First-principles data

| Formula | Space group | Theory | ΔE_f [eV per atom] |
|---|---|---|---|
| hexagonal Ba2SrAu6 | P6/mmm | r2SCAN | -0.80 |